First-principles data

Task: estimate the r2SCAN ΔSCF result for an O atom (neighbours Zn at 1.91 Å (which has 4 O), In at 2.10 Å (6 O), In at 2.24 Å (5 O), In at 2.36 Å (6 O); 3.84 Å from the defect) at an O vacancy holding one H (charge -1; as H on metal; the missing O was bonded to 2 In and 2 Ga; nearest metals Ga at 1.8 Å, Ga at 2.2 Å, In at 2.3 Å, In at 2.3 Å and Ga at 3.4 Å) in amorphous indium gallium zinc oxide with an atomic ratio of In:Ga:Zn = 4:1:1 (remark: not checked against measurements; a learned potential made the glass; the structure isn't a minimum in HSE06; it may ionize in a larger cell; metals trap two of the electrons, and in HSE06 such forms are almost never as stable as charge +1; without the cell's charged background, about 0.2 eV higher per unit of positive charge).
Answer: O 1s core-level shift (CLS) from the mean O binding energy in the pristine film -0.04 eV

Task: estimate the r2SCAN ΔSCF result for an O atom (neighbours Ga at 1.87 Å (which has 4 O), Ga at 1.87 Å (4 O), In at 2.11 Å (5 O); 2.53 Å from the defect) at an O vacancy holding one H (charge +1; as H on metal; the missing O was bonded to 3 In and 1 Ga; nearest metals In at 2.1 Å, In at 2.2 Å, Ga at 2.3 Å, In at 2.3 Å and Ga at 3.3 Å) in InGaZnO4 in the amorphous phase (remark: not checked against measurements; a learned potential made the glass; without the cell's charged background, about 0.2 eV higher per unit of positive charge).
Answer: O 1s core-level shift (CLS) from the mean O binding energy in the pristine film 0.89 eV

Q: What does HSE06 ΔSCF on r2SCAN+rVV10 geometries give for an O atom (in a molecule with no bond to the surface; bonded to C; accepting 3 H bonds from O) of intact adsorbed hexafluoroacetylacetone (enol) on hydroxylated alpha-phase Al2O3 (0001) with 15.3 × 10¹⁴ bridging OH groups per cm² (coverage 0.73 per nm²) (remark: not checked against measurements; at best metastable, as a reacted form is lower; less sure, as electrons probably drifted into a level that the hole pulls down; a charge-transfer final state, so the main line may lie higher)?
A: The core-level O 1s binding-energy shift (relative to O bonded to C in gaseous Hhfac) is -1.43 eV.

Task: estimate the LAK ΔSCF on r2SCAN geometries result for an O atom (neighbours Ga at 1.86 Å (which has 4 O), In at 2.06 Å (5 O), In at 2.15 Å (5 O)) in amorphous indium gallium zinc oxide with an atomic ratio of In:Ga:Zn = 1:4:1 (defect-free, quenched sample 1) (remark: not checked against measurements; a learned potential made the glass).
Answer: O 1s core-level shift (CLS) from the mean O binding energy in the pristine film -0.03 eV

Task: estimate the PBEsol ΔSCF on HSE06 geometries result for an O atom (bonded to 3 Zn at 1.92 to 2.22 Å and 1 Hf at 2.17 Å; 3.3 Å from the defect's centre; 1.2 Å into the amorphous InGaZn4O7 from the interface) at an O vacancy with added 2 H (charge +2; 0.1 Å into the amorphous InGaZn4O7 from the interface) in a stack of all-amorphous HfO2-on-InGaZn4O7 stack (remark: atoms' shifts narrowly missed their lab check; one small model of the interface; includes a wider rearrangement of the stack).
Answer: O 1s core-level shift relative to the same atom in the defect-free structure 0.29 eV, contribution of initial-state effects to the oxygen 1s XPS shift compared with the same atom without the defect 0.38 eV and core-hole screening contribution to the O 1s shift with respect to the same atom in the absence of the defect -0.09 eV

Q: What does LAK ΔSCF on r2SCAN geometries give for an O atom (of a hydroxyl; neighbours Zn at 1.98 Å (which has 3 O), In at 2.18 Å (5 O), Zn at 2.21 Å (5 O); H at 1.012 Å; 1.01 Å from the defect) at an O vacancy holding two H (charge +2; as one H on metal and a hydroxyl; the missing O was bonded to 1 In and 3 Zn; nearest metals Zn at 1.9 Å, Zn at 1.9 Å, In at 2.4 Å, Zn at 2.5 Å and Zn at 3.0 Å) in amorphous In-Zn oxide (In:Zn = 1:3) (remark: a learned potential made the glass; without the cell's charged background, about 0.2 eV higher per unit of positive charge)?
A: The O 1s core-level shift (CLS) from the mean O binding energy in the pristine film is 1.45 eV.

Q: What does HSE06 ΔSCF on r2SCAN geometries give for an O atom (neighbours Ga at 1.84 Å (which has 4 O), Zn at 1.87 Å (4 O), Zn at 1.99 Å (4 O); 2.63 Å from the defect) at an O vacancy (charge +2; the missing O was bonded to 1 Ga and 2 Zn; nearest metals Zn at 2.1 Å, Ga at 2.5 Å, Zn at 2.5 Å, Ga at 2.6 Å and Ga at 3.7 Å) in amorphous Ga-Zn oxide (Ga:Zn = 1:2) (remark: not checked against measurements; a learned potential made the glass; without the cell's charged background, about 0.2 eV higher per unit of positive charge)?
A: The O 1s core-level shift (CLS) from the mean O binding energy in the pristine film is 0.26 eV.

Task: estimate the HSE06 ΔSCF result for an O atom (bonded to 1 P at 1.63 Å and 1 Si at 1.64 Å with an angle of 151°; bonded to the added P; at the Si0.75Ge0.25/SiO2 interface at the channel's lower face) at a Si dangling bond (backed by two Ge and one O) with P in place of the Si (charge 0; 0.3 Å into the Si0.75Ge0.25 from the Si0.75Ge0.25/SiO2 interface at the channel's lower face) in a stack of HfO2/SiO2 on Si0.75Ge0.25(001) strained to Si (remark: atoms' shifts narrowly missed their lab check; one small model of the interface; the alloy is an ordered stand-in).
Answer: O 1s core-level shift relative to the same atom in the defect-free structure 0.15 eV

Task: estimate the HSE06 ΔSCF on r2SCAN geometries result for an O atom (neighbours In at 2.12 Å (which has 6 O), In at 2.17 Å (5 O), In at 2.26 Å (6 O), In at 2.27 Å (5 O); 2.76 Å from the defect) at an O vacancy (charge +2; the missing O was bonded to 2 In and 1 Ga; nearest metals In at 2.4 Å, In at 2.5 Å, Ga at 3.0 Å, In at 3.2 Å and Ga at 3.4 Å) in In-Ga-O in the amorphous phase (In:Ga at. ratio 3:1) (remark: not checked against measurements; a learned potential made the glass; without the cell's charged background, about 0.2 eV higher per unit of positive charge).
Answer: O 1s core-level shift (CLS) from the mean O binding energy in the pristine film 0.29 eV

Task: estimate the HSE06 ΔSCF on r2SCAN geometries result for an O atom (neighbours Ga at 1.86 Å (which has 5 O), In at 2.04 Å (5 O), In at 2.14 Å (6 O); H at 2.26 Å; 2.26 Å from the defect) at interstitial H (charge -1; as H on metal; nearest metals Ga at 1.5 Å, Ga at 2.1 Å, In at 2.8 Å, Ga at 2.8 Å and In at 2.9 Å) in In-Ga-O in the amorphous phase (In:Ga at. ratio 1:2) (remark: not checked against measurements; a learned potential made the glass; usually not the lowest form at this charge; without the cell's charged background, about 0.2 eV higher per unit of positive charge).
Answer: O 1s core-level shift (CLS) from the mean O binding energy in the pristine film -0.33 eV

Q: What does HSE06 ΔSCF give for an O atom (bonded to 1 C at 1.41 Å and 1 Si at 1.61 Å with an angle of 115°; 0.7 Å into the amorphous SiO2 from the interface) in a stack of SiO2 on diamond(111) (remark: atoms' shifts narrowly missed their lab check; one small model of the interface)?
A: The O 1s core-electron binding energy shift (ΔCEBE), with the a-SiO2 interior average set to zero is -1.39 eV.

Q: What does HSE06 ΔSCF on r2SCAN geometries give for an O atom (neighbours Zn at 1.89 Å (which has 4 O), Zn at 1.92 Å (4 O), Zn at 1.96 Å (4 O), Zn at 2.04 Å (5 O); 3.36 Å from the defect) at an O vacancy (charge +2; the missing O was bonded to 4 Zn; nearest metals Zn at 1.7 Å, Zn at 2.1 Å, Zn at 2.9 Å, Zn at 2.9 Å and Zn at 3.0 Å) in In-Zn-O in the amorphous phase (In:Zn at. ratio 1:5) (remark: not checked against measurements; a learned potential made the glass; without the cell's charged background, about 0.2 eV higher per unit of positive charge)?
A: The O 1s core-level shift (CLS) from the mean O binding energy in the pristine film is -0.46 eV.

Q: What does r2SCAN ΔSCF give for an O atom (bonded to 4 Hf at 2.12 to 2.39 Å; 3.5 Å from the defect's centre; 4.1 Å into the monoclinic HfO2(010) from the electrode's outer plane) at N on O's site (1.7 Å into the monoclinic HfO2(010) from the electrode's outer plane) in a stack of metal-insulator-metal stack (monoclinic HfO2(010), W(110) electrodes, O excess of 5.6 atoms/nm²) (remark: atoms' shifts narrowly missed their lab check; one small model of the interface; the shift's zero is unsure by a few tenths of an eV)?
A: The binding-energy shift of the O 1s photoelectron line from its mean position in defect-free m-HfO2(010) at 3–5.5 Å from the metal is 0.36 eV.

Q: What does PBEsol ΔSCF on r2SCAN+rVV10 geometries give for an O atom (in C5H2F5O2; bonded to C, and to Ti of the surface; accepting an H bond from O) of reacted hexafluoroacetylacetone (enol) (split into C5H2F5O2 (on Ti) and F (on Ti)) on bare TiN(100) (coverage 0.86 per nm²) (remark: not checked against measurements; other products may be lower)?
A: The core-level O 1s binding-energy shift (relative to O bonded to C in gaseous Hhfac, after adding the adsorbate-free surface's work function) is -4.02 eV.

Task: estimate the r2SCAN ΔSCF result for an O atom (neighbours Zn at 2.01 Å (which has 4 O), In at 2.17 Å (5 O), In at 2.19 Å (5 O), In at 2.42 Å (5 O); 2.49 Å from the defect) at an O vacancy holding two H (charge 0; as two H on metals; the missing O was bonded to 2 In and 2 Zn; nearest metals Zn at 2.0 Å, In at 2.1 Å, In at 2.2 Å, Zn at 2.5 Å and Zn at 3.4 Å) in amorphous indium gallium zinc oxide with an atomic ratio of In:Ga:Zn = 2:1:1 (remark: not checked against measurements; a learned potential made the glass).
Answer: O 1s core-level shift (CLS) from the mean O binding energy in the pristine film -0.21 eV

Task: estimate the PBEsol ΔSCF on HSE06 geometries result for an O atom (bonded to 1 Ga at 1.90 Å, 1 In at 2.13 Å and 1 Hf at 2.17 Å; 3.6 Å from the defect's centre; 1.9 Å into the amorphous In3GaZn2O8 from the interface) at N on O's site with added H (charge +2; 1.6 Å into the amorphous In3GaZn2O8 from the interface) in a stack of amorphous HfO2 on amorphous In3GaZn2O8 (remark: atoms' shifts narrowly missed their lab check; one small model of the interface; includes a wider rearrangement of the stack; a lower structure may be missing).
Answer: O 1s CLS vs. mean BE inside defect-free a-In3GaZn2O8 -0.17 eV, initial-state contribution to the O 1s core-level shift relative to the mean line position inside defect-free amorphous In3GaZn2O8 -0.15 eV and core-hole relaxation contribution to the O 1s chemical shift vs. the defect-free a-In3GaZn2O8 interior average -0.02 eV